| crystal | system | functional | remark | result |
|---|---|---|---|---|
| the intermediate in the aqueous cleavage of the Si-N bond of Si(NH2)3-NH2 (a cluster model of silicon nitride) by H2O2 (keeping its O-O bond) | 3 further explicit waters, etchant at 1 mol/L, associative path; at this point: adduct | B3LYP-D4/C-PCM | - | length of the Si–N bond to the leaving group 2.027 Å; silicon–oxygen distance in the new bond 1.807 Å; angle of the new bond relative to the bond to the leaving group 175 ° |
| the fourth intermediate in the aqueous cleavage of the Si-N bond of Si(NH2)(OH)2-NH2 (a cluster model of silicon nitride) by OH⁻ | 3 further explicit waters, etchant at 1 mol/L, associative path; at this point: adduct | B3LYP-D4/C-PCM | - | length of the Si–N bond to the leaving group 2.041 Å |
| Si(NH2)F2-NH2 (silicon nitride cluster model) + H3PO4 in water at the first intermediate of Si-N cleavage | 3 further explicit waters, etchant at 1 mol/L, associative path; at this point: adduct | B3LYP-D4/C-PCM | - | length of the Si–N bond to the leaving group 1.678 Å; silicon–oxygen distance in the new bond 1.921 Å; angle of the new bond relative to the bond to the leaving group 90 ° |
| third transition state in the aqueous cleavage of the Si-N bond of Si(NH2)2F-NHSiH3 (a cluster model of silicon nitride) by water (helped by acetic acid) | 3 further explicit waters, etchant at 1 mol/L, associative path; at this point: H transfer | B3LYP-D4/C-PCM | - | length of the Si–N bond to the leaving group 1.803 Å; imaginary frequency (absolute value) 982 cm⁻¹ |
| fourth transition state in the aqueous cleavage of the Si-N bond of SiF3-NHSiH3 (a cluster model of silicon nitride) by F⁻ | 3 further explicit waters, etchant at 1 mol/L, associative path; at this point: Si-N breaks | B3LYP-D4/C-PCM | - | length of the Si–N bond to the leaving group 3.167 Å; imaginary frequency (absolute value) 60 cm⁻¹ |
| transition state 3 for aqueous-phase rupture of the Si–N bond by H2PO4⁻ in a Si(NH2)2(OH)-NHSiH3 cluster representing silicon nitride | 3 further explicit waters, etchant at 1 mol/L, associative path; at this point: Si-N breaks | B3LYP-D4/C-PCM | the vibrations don't confirm a saddle | length of the Si–N bond to the leaving group 2.878 Å; imaginary frequency (absolute value) 24 cm⁻¹ |
| fourth transition state in the aqueous cleavage of the Si-N bond of SiH(NH2)2-NHSiH3 (a cluster model of hydrogen-rich nitride or polysilazane) by water (helped by H3PO4) | 3 further explicit waters, etchant at 1 mol/L, associative path; at this point: H transfer | B3LYP-D4/C-PCM | - | length of the Si–N bond to the leaving group 1.818 Å; imaginary frequency (absolute value) 757 cm⁻¹ |
| fifth intermediate in the aqueous cleavage of the Si-N bond of Si(NH2)2(OH)-NHSiH3 (a cluster model of silicon nitride) by acetic acid | 3 further explicit waters, etchant at 1 mol/L, associative path; at this point: adduct | B3LYP-D4/C-PCM | - | length of the Si–N bond to the leaving group 1.939 Å |
| the first intermediate in the aqueous cleavage of the Si-N bond of SiF3-NHSiH3 (a cluster model of silicon nitride) by water (helped by acetic acid) | 3 further explicit waters, etchant at 1 mol/L, associative path; at this point: adduct | B3LYP-D4/C-PCM | - | length of the Si–N bond to the leaving group 1.709 Å; silicon–oxygen distance in the new bond 1.724 Å; angle of the new bond relative to the bond to the leaving group 124 ° |
| sixth intermediate in the aqueous cleavage of the Si-N bond of Si(NH2)3-NH2 (a cluster model of silicon nitride) by water (helped by H2PO4⁻) | 3 further explicit waters, etchant at 1 mol/L, associative path; at this point: adduct | B3LYP-D4/C-PCM | - | length of the Si–N bond to the leaving group 1.964 Å |
| transition state of the gas-phase reaction Si(CH3)3(N(CH3)2) + cyclo[NHSiH2NHSiH2] → Si(CH3)3(cyclo[NSiH2NHSiH2]) + HN(CH3)2 | singlet path; second reactant: a molecular model of a silazane ring of two Si; surface modeled: silicon nitride | ωB97X-D3(BJ) | - | Si···N separation in the bond undergoing cleavage 1.90 Å; Mayer bond order (MBO) of the Si–N bond being broken 0.74; H···N separation in the bond undergoing cleavage 1.60 Å; Mayer bond order (MBO) of the H–N bond being broken 0.22; interatomic distance R(Si-N) of the incipient bond 2.43 Å; Si–N Mayer bond order (forming bond) 0.34 |
| second transition state in the aqueous cleavage of the Si-N bond of Si(OH)3-NH2 (a cluster model of silicon nitride) by HF2⁻ with NH4⁺ | 3 further explicit waters, etchant at 1 mol/L, its parts already together, associative path; at this point: Si-N breaks | B3LYP-D4/C-PCM | - | length of the Si–N bond to the leaving group 2.728 Å; imaginary frequency (absolute value) 96 cm⁻¹ |
| transition state in the aqueous cleavage of the Si-N bond of Si(OH)-NH at a corner of the cage Si4(NH)6, whose other corners bear H (a cluster model of silicon nitride) by HF2⁻ | 3 further explicit waters, etchant at 1 mol/L, direct path with no adduct; at this point: Si-F forms and Si-N breaks | B3LYP-D4/C-PCM | - | length of the Si–N bond to the leaving group 1.878 Å; imaginary frequency (absolute value) 31 cm⁻¹; silicon–fluorine separation along the forming bond 2.785 Å; ∠(incoming group···central atom–leaving group) 174 ° |
| fourth intermediate in the aqueous cleavage of the Si-N bond of Si(NH2)2F-N(SiH3)2 (a cluster model of silicon nitride) by water | 3 further explicit waters, in pure water, associative path; at this point: adduct | B3LYP-D4/C-PCM | - | length of the Si–N bond to the leaving group 1.835 Å |
| third transition state in the aqueous cleavage of the Si-N bond of Si(OH)2-NH in the ring Si(OH)2NH(SiH2NH)2 (a cluster model of silicon nitride) by acid hydrolysis with H3O⁺ | 3 further explicit waters, etchant at 1 mol/L, associative path; at this point: Si-N breaks | B3LYP-D4/C-PCM | - | length of the Si–N bond to the leaving group 2.326 Å; imaginary frequency (absolute value) 109 cm⁻¹ |
| first transition state in the aqueous cleavage of the Si-N bond of Si(OH)3-NH2 (a cluster model of silicon nitride) by water | no further explicit waters, etchant at 1 mol/L, associative path; at this point: Si-O forms and H transfer | B3LYP-D4/C-PCM | - | length of the Si–N bond to the leaving group 1.851 Å; imaginary frequency (absolute value) 781 cm⁻¹; silicon–oxygen separation along the forming bond 2.479 Å; ∠(incoming group···central atom–leaving group) 169 ° |
| third intermediate in the aqueous cleavage of the Si-N bond of Si(OH)3-NH2 (a cluster model of silicon nitride) by OH⁻ | 4 further explicit waters, etchant at 1 mol/L, associative path; at this point: adduct | B3LYP-D4/C-PCM | - | length of the Si–N bond to the leaving group 2.062 Å |
| first transition state in the aqueous cleavage of the Si-N bond of SiF-NH at a corner of the cage Si4(NH)6, whose other corners bear H (a cluster model of silicon nitride) by water (helped by H3PO4) | 3 further explicit waters, etchant at 1 mol/L, associative path; at this point: Si-O forms | B3LYP-D4/C-PCM | - | length of the Si–N bond to the leaving group 1.726 Å; imaginary frequency (absolute value) 44 cm⁻¹; silicon–oxygen separation along the forming bond 2.765 Å; ∠(incoming group···central atom–leaving group) 80 ° |
| third intermediate in the aqueous cleavage of the Si-N bond of SiF3-NH2 (a cluster model of silicon nitride) by HF | 3 further explicit waters, etchant at 1 mol/L, associative path; at this point: adduct | B3LYP-D4/C-PCM | - | length of the Si–N bond to the leaving group 1.931 Å; silicon–oxygen distance in the new bond 1.881 Å; angle of the new bond relative to the bond to the leaving group 88 ° |
| the fourth intermediate in the aqueous cleavage of the Si-N bond of Si(NH2)2F-NHSiH3 (a cluster model of silicon nitride) by HF | 6 further explicit waters, etchant at 1 mol/L, associative path; at this point: adduct | B3LYP-D4/C-PCM | - | length of the Si–N bond to the leaving group 1.810 Å; silicon–oxygen distance in the new bond 1.746 Å; angle of the new bond relative to the bond to the leaving group 91 ° |
| gaseous Si(NiPr2) | name: (diisopropylamido)silicon | ωB97X-D3(BJ) | - | distance between the silicon and nitrogen atoms 1.705 Å |
| the second transition state in the aqueous cleavage of the Si-N bond of Si(OH)3-NH2 (a cluster model of silicon nitride) by OH⁻ | 3 further explicit waters, etchant at 1 mol/L, associative path; at this point: H transfer | B3LYP-D4/C-PCM | - | length of the Si–N bond to the leaving group 1.866 Å; imaginary frequency (absolute value) 864 cm⁻¹ |
| protonolysis reaction SiH2I2(g) + N2H4(g) → SiH2INHNH2(g) + HI(g) | - | ωB97X-D3(BJ) | - | length of the newly formed Si–N bond in the first product 1.71 Å; Mayer bond index for the Si-N bond formed in the first product 1.28; Hirshfeld charge of Si in the first product 0.33 e; H-I distance (new bond, second product) 1.61 Å; H-I Mayer BO (bond formed, product 2) 0.99 |
| gas-phase reaction Si(CH3)2(N(CH3)2)2 + SiH(OSiH3)3 → Si(CH3)2(N(CH3)2)(Si(OSiH3)3) + HN(CH3)2 | second reactant: a molecular model of a hydride; surface modeled: silica | ωB97X-D3(BJ) | - | reacting Si-N bond length in reactant 1 1.73 Å; first-reactant Mayer bond order for the Si–N bond that undergoes reaction 1.09; Hirshfeld partial charge on the Si atom of the first reactant 0.43 e; H–Si interatomic distance for the bond undergoing reaction in the second reactant 1.47 Å; MBO of the reacting H–Si bond in reactant 2 0.97 |